Simulation summary

HSE06 predicts that the (100) surface of CuCaP₂ in Cmcm, orthorhombic (10.2 Å thick layer) has a workfunction of 3.94 eV. optPBE-vdW gives the (001) surface of AlNi₄ in Imma, orthorhombic (17.8 Å thick layer) a workfunction of 4.50 eV.